Computed values

According to DFT-r2SCAN, Cu2Ge3O8 (space group C2/m, No. 12) (remark: not the ground state) has a volume of 10 Å³/atom.

At the DFT-r2SCAN level, a (11-20)-oriented HoTlS2 surface (space group R-3m, No. 166) (4.0 Å thick film) (remark: not the ground state) shows a surface energy of 0.5 J/m2.

According to BEEF-vdW, a (100)-oriented In6GaSn2 surface (space group C2/m, No. 12) (12.4 Å thick film) has a work function of 4.2 eV.

According to SevenNet-l3i5 (machine-learned potential), Ga4Al2N3As3 (space group R3) has an energy of formation of -0.3 eV/atom.

At the r2SCAN+D3(BJ) level, a 2D slab of ZrPt2Se5Te (space group Cm, No. 8) (2 ML) (remark: doubtful) shows a mean electron mass of 0.74 m_e.

At the HSEsol level, Cu substituting for Fe (Cu_{Fe}) in R-phase BiFeO3 (1 in every 8 substituted) shows a computed widest gap near the Fermi level of 2.077 eV, a computed gap between filled and empty levels of 2.077 eV, a net spin moment of the cell of 3 μB and a largest spin moment on one atom of 4.036 μB.

At the DFT-r2SCAN level, Ge substituting for Pb (Ge_{Pb}) (site 1 of 3) in ordered PbSnSe0.75Te1.25 (space group Cm, No. 8) (1 in every 8 substituted) shows a lattice constant a of 15.74 Å, a lattice constant b of 8.861 Å, a lattice constant c of 7.698 Å, a mean distance from the doped site to its 6 nearest neighbours of 3.140 Å and a change in volume per atom of -0.206 %.

According to DFT-HSE06, ordered GaAs0.75Sb0.25 (space group Pmm2, No. 25) has a computed widest gap near the Fermi level of 0.841 eV and a computed gap between filled and empty levels of 0.841 eV. In experiments on GaAs0.75Sb0.25 (alloy, F-43m), the band gap is 1.08 eV (film, 300 K, photoemission).

According to N12-SX, PtTeCl2 (space group P-1) has a computed smallest direct gap of 1.865 eV.

According to DFT (LDA), Se substituting for As in Cs2GeAs2 (space group Ibam) (1 in 12) (remark: doubtful: it includes the strain energy of another functional's geometry) has a substitution energy of -0.5 eV.

According to DFT-HSE06, Cs4SnPb3Br12 (space group I4/m, No. 87) has a volume of 41 Å³/atom.

At the vdW-DF-cx level, Rb substituting for Ba in Ba2LaFeO6 (space group Fm-3m) (1 in 8) (remark: not the ground state) shows a net spin moment of the cell of 13 μB and a largest spin moment on one atom of 2.318 μB.

At the DFT-PBEsol level, a (100) film of Nb3W4Mo4 (about 14 Å thick (on the ordered crystal's own axes)) shows a lattice constant a of 2.747 Å, a lattice constant b of 4.482 Å, a mean distance to the nearest neighbour of 2.660 Å and a height between the outermost atoms of 12.63 Å.

According to MGGAC, Cl substituting for S (Cl_{S}) (next to 3 Ti) in TiMoS2Se2 (space group P3m1, No. 156) (1 in every 8 substituted) has a density of states within about 0.4 eV of the Fermi level of 0.318 states/eV per atom.

According to DFT-PBEsol, PbRuO3 (space group P21/m, No. 11) (remark: doubtful) has a mean electron mass of 1.17 m_e.

According to TPSSh, a neutral Ta vacancy (Vac_{Ta}) in Ta2VO6 (space group C2/m, No. 12) (simulation box of 36 atoms) has a computed widest gap near the Fermi level of 1.601 eV, a computed gap between filled and empty levels of 1.601 eV, a net spin moment of the cell of 7 μB and a largest spin moment on one atom of 1.937 μB.

At the DFT-HSE06 level, a neutral Si-on-Ge antisite in Ni5GeSi (space group P4/mmm) (28-atom cell) shows a density of states within about 0.4 eV of the Fermi level of 0.195 states/eV per atom.

According to DFT-r2SCAN, a neutral K-on-Ag antisite defect (K_{Ag}) in Rb2KAg3Sb2 (space group R-3m, No. 166) (simulation box of 32 atoms) has a computed widest gap near the Fermi level of 0.652 eV and a computed gap between filled and empty levels of 0.652 eV.

According to HISS, a (010)-oriented ordered In0.2Ga0.8As0.8Sb0.2 surface (space group Cm, No. 8) (6.2 Å thick film) has an ionization energy of 5.5 eV.

At the DFT-r2SCAN level, Pd2Pb (space group Pnma, No. 62) shows a density of states within about 0.4 eV of the Fermi level of 0.392 states/eV per atom.

According to DFT-PBEsol, a (10-10)-oriented Ca2Pd4InSn surface (space group P-3m1, No. 164) (11.8 Å thick film) has a surface energy of 1.3 J/m2.

According to SevenNet-0 (machine-learned potential), a neutral Cd-on-Zn antisite defect (Cd_{Zn}) in ordered Mg0.375Cd0.375Zn0.25O (space group C2/m, No. 12) (32-atom simulation cell, with respect to the elemental phases) has a defect formation energy of 0.9 eV.

According to DFT-r2SCAN, Pt substituting for Ir (Pt_{Ir}) (site 2 of 3) in La4Ir3Ga (space group Pmm2, No. 25) (1 in every 12 substituted) has a substitution energy of -1.0 eV.

At the optPBE-vdW level, the (110) surface of HfTiMoNi (space group P4mm) (4.5 Å film) (remark: doubtful: it includes the strain energy of another functional's geometry) shows a surface energy of 2.0 J/m2.